Crystal	Space group	System	Theory	Remark	Result
uncovered (111) face of In₂O₃ in its bixbyite form	-	surface In atom (bonded to 5 O, and to Cl of the adsorbate; 0.9 Å below the adsorbate-free surface's top heavy atom; one of 2 alike) beside reacted TiCl4 (split into Cl3Ti (on In and O) and Cl (on In)), coverage 0.56 per nm²	HSE06 ΔSCF on r2SCAN+rVV10 geometries	its lab check passed, but had no case like this; its calibration, in a metal, may not carry over; other products may be lower	core-level In 3d5/2 binding energy (from the vacuum level of the adsorbate-free surface, calibrated to one measured line) 449.70 eV
clean GaN(10-10) surface after uptake of 12.2 H atoms/nm²	-	reaction H(g) → H(surface), 0.99 nm² cell	rev-vdW-DF2//r2SCAN+rVV10	not checked against measurements	mean reaction energy (from zero up to this coverage) -3.29 eV
zinc-blende Si₀.₅Ge₀.₅	F-43m, cubic	vanadium substitutional on silicon, an ordered alloy, charge -1, spin 1, about Td symmetry, nucleus: V with 4 Ge at 2.47 Å, part of the defect and with the most spin	DD-PBE0 on HSE06 geometries	not checked against measurements	quadrupole coupling eQVzz/h of ⁵¹V 0.00 MHz
amorphous oxide of In and Zn in the atomic ratio 1:5	-	Zn atom (bonded to 4 O; to 5 O without the defect; 2.57 Å from the defect) at an O vacancy (charge +2; the missing O was bonded to 4 Zn; nearest metals Zn at 2.2 Å, Zn at 2.2 Å, Zn at 2.3 Å, Zn at 2.6 Å and In at 2.9 Å)	LAK on r2SCAN geometries	such values missed their lab check; a learned potential made the glass	quadrupole coupling C_Q of ⁶⁷Zn 19.5 MHz
non-crystalline In–Ga–Zn oxide with [In]:[Ga]:[Zn] = 1:4:1	-	Ga atom (neighbours O at 1.82, 1.86, 1.89 and 1.94 Å; nearest metal In at 3.01 Å; 1.73 Å from the defect) at an O vacancy (charge +2; the missing O was bonded to 3 Ga; nearest metals Ga at 1.7 Å, Ga at 2.3 Å, Ga at 2.3 Å, Ga at 3.4 Å and Ga at 3.6 Å)	r2SCAN	not checked against measurements; a learned potential made the glass; without the cell's charged background, about 0.2 eV higher per unit of positive charge; with the core hole its sign may differ	initial-state Ga 1s binding-energy shift (relative to its element's mean in the defect-free film) 0.41 eV; initial-state Ga 1s binding-energy shift (relative to the same atom without the defect) 0.54 eV
amorphous oxide of Ga and Zn in the atomic ratio 2:1	-	O atom (bonded to 3 Ga at 1.84 to 1.93 Å), defect-free, quenched sample 6	HSE06 on r2SCAN geometries	such values missed their lab check; a learned potential made the glass	quadrupole coupling C_Q of ¹⁷O 5.77 MHz
reaction Al(N(CH3)2)3* → Al(N(CH3)2)2* + N(CH3)2* on Al/Ni-terminated NiAl(110) precovered with 1.2 iPr-dad per nm²	-	1.64 nm² cell, iPr-dad: 1,4-diisopropyl-1,4-diazabutadiene	harmonic transition-state theory on rev-vdW-DF2	this method missed its lab check on clean surfaces' barriers; may be too fast, as any rise to the separated fragments isn't counted	log10 of the forward rate constant in s⁻¹ (200 °C) 3.4; log10 of the forward rate constant in s⁻¹ (300 °C) 5.1; log10 of the forward rate constant in s⁻¹ (400 °C) 6.3
an extra Ge atom in amorphous SiO2 with one OH group to six Si	-	charge +1, Fermi level at mid-gap, mean over cells' lowest sites	r2SCAN+rVV10 on r2SCAN geometries	not checked against measurements; the glass is a bond-switching model	solution energy (against bulk Ge) 2.37 eV; solution energy (against a free Ge atom) -1.69 eV
pristine β-Si₃N₄(0001)	-	C atom (in C6H18N3Si; bonded to 3 H and N; C-N 1.49 Å) of reacted SiH(NMe2)3 (split into C6H18N3Si (on N and Si) and H (on N)), coverage 0.67 per nm²	PBEsol ΔSCF on r2SCAN+rVV10 geometries	not checked against measurements; the surface is metastable, as it has a lower form; other products may be lower	core-level C 1s binding-energy shift (relative to C bonded to 3 H and N in gaseous SiH(NMe2)3) -0.60 eV
clean (100) surface of germanium with p(2×2) ordering of buckled dimers	-	O atom (bonded to C; O-C 1.14 Å; one of 5 alike) of intact adsorbed dicobalt hexacarbonyl tert-butylacetylene, coverage 0.78 per nm²	r2SCAN ΔSCF on r2SCAN+rVV10 geometries	not checked against measurements; partly dissociated, with a bond stretched by over 18%; less sure, as electrons probably drifted into a level that the hole pulls down	core-level O 1s binding-energy shift (relative to O bonded to C in gaseous CCTBA) -1.26 eV; final-state (screening) part of the O 1s shift (relative to O bonded to C in gaseous CCTBA) -1.43 eV
amorphous oxide of In and Ga in the atomic ratio 1:1	-	Ga atom (with a share of the trapped electrons; neighbours O at 1.84, 1.92 and 1.96 Å; nearest metal In at 2.62 Å; 1.5 Å from the defect) at an O vacancy holding one H (charge -1; as H on metal; the missing O was bonded to 2 In and 1 Ga; nearest metals Ga at 1.5 Å, In at 1.8 Å, In at 2.3 Å, Ga at 3.0 Å and Ga at 3.3 Å)	r2SCAN	such values missed their lab check; a learned potential made the glass; it may ionize in a larger cell; metals trap two of the electrons, and in HSE06 such forms are almost never as stable as charge +1	quadrupole coupling C_Q of ⁷¹Ga -19.5 MHz; field-gradient asymmetry η 0.20
gaseous AlCp	-	name: (cyclopentadienyl)aluminium	binary-encounter-Bethe (BEB) theory on G0W0 levels//ωB97X-D3(BJ)	not checked against measurements	electron-impact ionization rate coefficient (Maxwellian electrons, kT = 2 eV) 1.1e-15 m³/s; electron-impact ionization rate coefficient (Maxwellian electrons, kT = 3 eV) 6.6e-15 m³/s; electron-impact ionization rate coefficient (Maxwellian electrons, kT = 5 eV) 3.2e-14 m³/s; electron-impact ionization rate coefficient (Maxwellian electrons, kT = 10 eV) 1.3e-13 m³/s
oxidation of the Si–Si bond in the silicon cluster model Si(SiH₃)(OH)₂-SiH₃ by HO₂⁻ in aqueous solution	-	no further explicit waters, etchant at 1 mol/L, an alternative to the lowest path found, multistep oxidation	ωB97M-V/C-PCM//B3LYP-D4	this method missed its lab check; with so few waters the barrier may be far off	Gibbs energy barrier at 25 °C (largest rise from the reactants or any minimum reached first) 35.9 kJ/mol
the reaction Hf(NH2)Br* + H* → Hf(NH2)* + HBr* on Hf/N-terminated HfN(100)	-	-	optB88-vdW//rev-vdW-DF2	the same calculation in rev-vdW-DF2 missed its lab check; freeing the products takes more than this barrier; the path's real top is probably higher; probably too high; only an estimate, as no saddle converged; a reactant or product has no intact minimum	activation barrier from the separately adsorbed reactants 3.56 eV
amorphous oxide of In and Ga in the atomic ratio 1:5	-	Ga atom (with a share of the trapped electrons; neighbours O at 1.89, 1.91 and 1.92 Å; nearest metal Ga at 2.44 Å; 4.76 Å from the defect) at interstitial H (charge -1; as a hydroxyl; nearest metals Ga at 2.2 Å, In at 2.6 Å, Ga at 2.8 Å, Ga at 2.8 Å and Ga at 3.1 Å)	r2SCAN	a learned potential made the glass; metals trap two of the electrons, and in HSE06 such forms are almost never as stable as charge +1; includes a lasting rearrangement of the glass	gain of s electrons in the atom's sphere (relative to the same atom without the defect) 0.09
wurtzite-phase AlN(0001) layer between two platinum (111) contacts held at the same potential	-	8 cation planes thick, fcc Pt strained to fit the film, abrupt single-domain model, with 1 N added for each outermost cation at its top interface, polarized toward the top interface, planes counted from the interface that the polarization points away from	r2SCAN+rVV10	not checked against measurements; an electrode reconstructed	density of states at the Fermi level in cation plane 1 0.0065 per eV per cation; density of states at the Fermi level in cation plane 2 0.0010 per eV per cation; density of states at the Fermi level in cation plane 3 0.00011 per eV per cation; density of states at the Fermi level in cation plane 4 1.2e-05 per eV per cation; density of states at the Fermi level in cation plane 5 8.6e-06 per eV per cation; density of states at the Fermi level in cation plane 6 0.00011 per eV per cation
alpha-aluminum oxide	R-3c, rhombohedral	calcium substitutional on aluminum paired with a gallium substitutional on aluminum, charge 0, spin 1/2, about C1 symmetry, nucleus: O with 4 Al at 1.86 to 1.99 Å, 2.56 Å from the atom with the most spin	HSE06	-	principal ¹⁷O hyperfine value (smallest in size) 1.43 MHz; principal ¹⁷O hyperfine value (middle in size) 1.47 MHz; principal ¹⁷O hyperfine value (largest in size) -19.0 MHz; core-polarization part of the isotropic ¹⁷O hyperfine coupling 5.45 MHz
atomic Ni adsorbed on Ni-terminated δ-Ni2Si(100) (axes b < a < c) precovered with 15.3 Si per nm²	-	1.05 nm² cell	r2SCAN+rVV10//rev-vdW-DF2	the same calculation in rev-vdW-DF2 missed its lab check on clean surfaces	formation energy (against Ni(s)) -0.46 eV; change in adsorption energy from the clean surface (positive if weaker) -0.66 eV
cubic yttria	Ia-3, cubic	vanadium substitutional on yttrium, on the Y site with 6 O neighbours at a mean 2.28 Å, net spin 1 μB at charge +1 and 2 μB at charge 0	HSE06	-	mass-weighted displacement ΔQ between the charge states (+1/0) 1.60 amu^½ Å; largest displacement of an atom between the charge states (+1/0) 0.19 Å
β-gallium(III) oxide	C2/m, monoclinic	beryllium substitutional on gallium paired with a chlorine substitutional on oxygen, charge 0, on the Ga site with 4 O at 1.84 to 1.87 Å and the O site with 3 Ga at 1.84 to 1.94 Å, atom: Be with 3 O at 1.59 to 1.63 Å and 1 Cl at 2.21 Å, part of the defect	r2SCAN	-	Bader charge of Be (ground state) 1.73 e
CaMgSi₂O₆ in the amorphous state	-	reaction Ca-O + NH3 → Ca-NH2 + H-O of one molecule with one Ca-O bond, at one 2.36 Å bond picked as typical, with the attacked Ca bonded to 6 O, and the leaving O to 1 Si, 1 Mg and 1 Ca at angles of 104° and 129° to the bond	r2SCAN on r2SCAN+rVV10 geometries	barely checked against measurements; a learned potential made the glass; other bonds change too; probably about 0.2 eV too low, to judge by coupled cluster on molecules; the search is unsure in glasses with a metal; the attacked bond doesn't fully break	transition-state energy (relative to the free gas and the empty glass) 2.23 eV
non-crystalline In–Ga–Zn oxide with [In]:[Ga]:[Zn] = 5:1:3	-	In atom (bonded to 5 O; 2.07 Å from the defect) at an O vacancy with one H 3.7 Å away (charge +1; as H on metal; the missing O was bonded to 3 In and 1 Zn; the metals nearest to the vacant site are Zn at 1.6 Å, In at 2.1 Å, In at 2.6 Å, Zn at 3.0 Å and In at 3.0 Å)	HSE06 on r2SCAN geometries	such values missed their lab check, which had only other elements; a learned potential made the glass; the sign means little, as η is near 1	quadrupole coupling C_Q of ¹¹⁵In -196 MHz
the reaction WOF4* → WF4* + O* on Si-terminated tetragonal WSi2(112) precovered with 18.5 W per nm²	-	1.24 nm² cell	harmonic transition-state theory on optB88-vdW//rev-vdW-DF2	the same calculation in rev-vdW-DF2 missed its lab check on clean surfaces' barriers; an adsorbed state may be short-lived; it may split as it lands; the barrier may be too high, as the path starts above the reactants' lowest state; the surface itself rearranges; the layer is metastable; may be too fast, as any rise to the separated fragments isn't counted; further bonds break past the saddle	log10 of the forward rate constant in s⁻¹ (200 °C) 3.4; log10 of the forward rate constant in s⁻¹ (300 °C) 5.1; log10 of the forward rate constant in s⁻¹ (400 °C) 6.2
amorphous Al₂O₃/amorphous InGa₃Zn₂O₈ heterostructure	-	O atom (bonded to 1 H at 1.00 Å and 2 Al at 1.78 to 1.86 Å; bonded to the added H; 1.9 Å into the amorphous Al2O3 from the interface) at an O vacancy with added 2 H (charge +4; 0.4 Å into the amorphous Al2O3 from the interface) in a stack	HSE06 ΔSCF	atoms' shifts narrowly missed their lab check; one small model of the interface; includes a wider rearrangement of the stack; an unsure alignment; the passivant doesn't stay bonded at the defect	core-level O 1s binding-energy shift (relative to the same atom without the defect) 2.39 eV